MgTiO3 in R-3, on the lattice of MnTiO3 by PBEsol+U (remark: doubtful) → hole mass (harmonic mean over directions) 2.394 m_e
MnMoCS in P-6m2 by MACE-MPA-0 (machine-learned potential) → elastic constant C44 18.95 GPa